## bilayer of WSiGeN4 (N-Ge-N-W-N-Si-N from the bottom) on WSi2N4 in AbBcBbA BcCaCcB stacking, sites labeled bottom to top, uppercase for anions and lowercase for cations, strained to the same lattice parameter
DFT (LDA) results
remark: not checked against measurements
spacing of the atomic planes bounding the van der Waals gap: 2.905 Å
ΔV (top vacuum − bottom vacuum): 678.6 mV
rigid-layer shear (C) mode frequency: 15.3 cm^-1
interlayer breathing mode frequency in the rigid-layer approximation: 23.2 cm^-1

## a bilayer of HfSSe (Se-Hf-S from the bottom) on GaSe in AbbA BaC stacking, sites lettered from the bottom, anions in capitals, strained to a common lattice
r2SCAN+rVV10 results
remark: not checked against measurements
spacing of the atomic planes bounding the van der Waals gap: 3.297 Å
ΔV (top vacuum − bottom vacuum): 57.0 mV
rigid-layer shear (C) mode frequency: 11.4 cm^-1
interlayer breathing mode frequency in the rigid-layer approximation: 26.1 cm^-1
bottom-to-top interlayer electron transfer Δn: 0.38 ×10¹² cm⁻²

## bilayer In2S3 in the α-In2Se3 structure with oppositely polarized layers (tetrahedral sides inward, AcBbA BcCaB stacking), with +2% biaxial strain applied, stacking notation starts at the bottom, capitals mark anions
r2SCAN+rVV10 results
remark: not checked against measurements; a layer's own planes slip at some shifts, so it may keep its form only by symmetry
spacing of the atomic planes bounding the van der Waals gap: 2.983 Å
ΔV (top vacuum − bottom vacuum): 38.3 mV
rigid-layer shear (C) mode frequency: 16.0 cm^-1
interlayer breathing mode frequency in the rigid-layer approximation: 26.0 cm^-1
avg. ESP at upper-layer atoms minus avg. ESP at lower-layer atoms: 37.1 mV
bottom-to-top interlayer electron transfer Δn: -0.32 ×10¹² cm⁻²

## a parallel bilayer of Bi2SeTe2 in AbCaB CaBcA stacking, sites lettered from the bottom, anions in capitals
r2SCAN+rVV10 results
spacing of the atomic planes bounding the van der Waals gap: 3.107 Å
rigid-layer shear (C) mode frequency: 11.2 cm^-1
interlayer breathing mode frequency in the rigid-layer approximation: 16.4 cm^-1

## a parallel bilayer of CdI2-type ZnBr2 on SnSe2 in AbC AbC stacking, sites lettered from the bottom, anions in capitals, strained to a common lattice
rev-vdW-DF2 results
remark: not checked against measurements; sensitive to the choice of valence shells
spacing of the atomic planes bounding the van der Waals gap: 3.173 Å

## a bilayer of GaSe-type GaInS2 (S-In-Ga-S from the bottom) on ZrS2 in AbC AbbA stacking, sites lettered from the bottom, anions in capitals, strained to a common lattice
rev-vdW-DF2 results
remark: not checked against measurements
spacing of the atomic planes bounding the van der Waals gap: 2.935 Å
ΔV (top vacuum − bottom vacuum): 378.4 mV
rigid-layer shear (C) mode frequency: 18.1 cm^-1
interlayer breathing mode frequency in the rigid-layer approximation: 34.4 cm^-1

## bilayer of ZrSSe (S-Zr-Se from the bottom) on ZrSSe (Se-Zr-S from the bottom) in AcB CaB stacking, atomic planes listed from the bottom, A/B/C for anions and a/b/c for cations
r2SCAN+rVV10 results
remark: not checked against measurements
spacing of the atomic planes bounding the van der Waals gap: 3.070 Å
ΔV (top vacuum − bottom vacuum): -6.9 mV
rigid-layer shear (C) mode frequency: 14.4 cm^-1
interlayer breathing mode frequency in the rigid-layer approximation: 33.6 cm^-1
avg. ESP at upper-layer atoms minus avg. ESP at lower-layer atoms: -2.1 mV
bottom-to-top interlayer electron transfer Δn: 0.24 ×10¹² cm⁻²

## SnS2 under ZrSSe (Se-Zr-S from the bottom), AbC AcB-stacked bilayer, sites labeled bottom to top, uppercase for anions and lowercase for cations, strained to the same lattice parameter
optB86b-vdW results
remark: not checked against measurements; sensitive to the choice of valence shells
spacing of the atomic planes bounding the van der Waals gap: 3.045 Å

## bilayer GaSe-type In2SSe, AbbA BaaB stacking, top layer flipped relative to the bottom one so that Se faces Se, top layer Se-In-In-S from the bottom, atomic planes listed from the bottom, A/B/C for anions and a/b/c for cations
rev-vdW-DF2 results
remark: not checked against measurements; sensitive to the choice of valence shells
spacing of the atomic planes bounding the van der Waals gap: 3.092 Å

## pair of identically oriented GaS monolayers stacked as AbbA BccB, P = 8 GPa along the layer normal, ABC notation starting at the bottom, uppercase for anion sites
r2SCAN+rVV10 results
remark: not checked against measurements
spacing of the atomic planes bounding the van der Waals gap: 2.570 Å
ΔV (top vacuum − bottom vacuum): -37.2 mV
rigid-layer shear (C) mode frequency: 36.5 cm^-1
interlayer breathing mode frequency in the rigid-layer approximation: 67.0 cm^-1
avg. ESP at upper-layer atoms minus avg. ESP at lower-layer atoms: -36.2 mV
bottom-to-top interlayer electron transfer Δn: 2.23 ×10¹² cm⁻²

## a bilayer of GaSe-type Ga2SSe (Se-Ga-Ga-S from the bottom) on ZrS2 in AbC AbbA stacking, sites lettered from the bottom, anions in capitals, strained to a common lattice
rev-vdW-DF2 results
remark: not checked against measurements; sensitive to the choice of valence shells
spacing of the atomic planes bounding the van der Waals gap: 3.035 Å

## antiparallel bilayer of H-WTe2 in AbA CbC stacking, atomic planes listed from the bottom, A/B/C for anions and a/b/c for cations
r2SCAN+rVV10 results
spacing of the atomic planes bounding the van der Waals gap: 3.749 Å
rigid-layer shear (C) mode frequency: 7.5 cm^-1
interlayer breathing mode frequency in the rigid-layer approximation: 19.2 cm^-1

## bilayer of α-In2Se3-type Ga2Te3 (fourfold side down) in AbBcA BaAcB stacking, atomic planes listed from the bottom, A/B/C for anions and a/b/c for cations
DFT (LDA) results
remark: not checked against measurements; rough, as the gap is nearly or fully closed; a layer's own planes slip at some shifts, so it may keep its form only by symmetry
spacing of the atomic planes bounding the van der Waals gap: 3.131 Å
ΔV (top vacuum − bottom vacuum): -890.8 mV
rigid-layer shear (C) mode frequency: 12.9 cm^-1
interlayer breathing mode frequency in the rigid-layer approximation: 22.1 cm^-1

## bilayer of α-In2Se3-type Al2Se3 (fourfold side down) in AbBcA BcCaB stacking, atomic planes listed from the bottom, A/B/C for anions and a/b/c for cations
r2SCAN+rVV10 results
remark: rough, as the gap is nearly or fully closed
spacing of the atomic planes bounding the van der Waals gap: 3.331 Å
rigid-layer shear (C) mode frequency: 13.4 cm^-1
interlayer breathing mode frequency in the rigid-layer approximation: 25.0 cm^-1

## GaSe-supported SnSSe layer (Se-Sn-S bottom to top) in AbbA BaC registry, sites labeled bottom to top, uppercase for anions and lowercase for cations, strained to the same lattice parameter
r2SCAN+rVV10 results
remark: not checked against measurements
spacing of the atomic planes bounding the van der Waals gap: 3.259 Å
ΔV (top vacuum − bottom vacuum): -358.7 mV
rigid-layer shear (C) mode frequency: 14.1 cm^-1
interlayer breathing mode frequency in the rigid-layer approximation: 26.9 cm^-1
bottom-to-top interlayer electron transfer Δn: 1.87 ×10¹² cm⁻²

## antiparallel GaSe-type AlSe/ZrS2 heterobilayer (AlSe on top) in AbC/AccA stacking, sites labeled bottom to top, uppercase for anions and lowercase for cations, strained to the same lattice parameter
r2SCAN+rVV10 results
remark: not checked against measurements
spacing of the atomic planes bounding the van der Waals gap: 3.171 Å
ΔV (top vacuum − bottom vacuum): 76.9 mV
rigid-layer shear (C) mode frequency: 17.1 cm^-1
interlayer breathing mode frequency in the rigid-layer approximation: 35.1 cm^-1
bottom-to-top interlayer electron transfer Δn: -2.42 ×10¹² cm⁻²

## bilayer of HfSSe (S-Hf-Se from the bottom) in AbC AbC stacking, atomic planes listed from the bottom, A/B/C for anions and a/b/c for cations
optB86b-vdW results
remark: not checked against measurements; sensitive to the choice of valence shells
spacing of the atomic planes bounding the van der Waals gap: 2.997 Å